Simulation summary

compound; space group; system; method; result
Ti₂RhSi₂; P4/mbm; -; HISS; mean density of states in a window of roughly ±0.2 eV centred on EF 0.293 states/eV per atom
PdTl₂F₆; Fm3̄m; -2.25% uniaxial strain along [110], other dimensions held; HSE06; theoretical bandgap 2.93 eV
PbSnSSe; R3m; -2% biaxial strain in the (0001) plane; SevenNet-0 (machine-learned potential); "strain energy 2.807 meV/atom; mean biaxial stress (tension positive) -0.790 GPa"
Ge₄AsP₃; I4mm; at 3 GPa; MACE-MPA-0 (machine-learned potential); volume per atom 18.7 Å³/atom
MgZnSe₂; P4̄m2; +1.5% shear strain between [100] and [001]; PET-MAD-S 1.6 (machine-learned potential); "directionally averaged lattice thermal conductivity κL at room temperature 16.66 W m⁻¹ K⁻¹; lattice thermal conductivity perpendicular to the c axis at room temperature 17.68 W m⁻¹ K⁻¹; lattice thermal conductivity κL along c at room temperature 14.63 W m⁻¹ K⁻¹; lattice thermal conductivity (κxx + κyy + κzz)/3 at room temperature with one isotope per element 17.89 W m⁻¹ K⁻¹"
Ni₃CuPt₂; C2/m; -; PBEsol; volume per atom 12.3 Å³/atom
TaWGe2Si2; C2/m; -; r²SCAN+D3(BJ)+SOC; formation energy per atom -0.19 eV/atom
Zr₂RuSi₂; P4/mbm; -; HSE06; mean density of states in a window of roughly ±0.2 eV centred on EF 0.265 states/eV per atom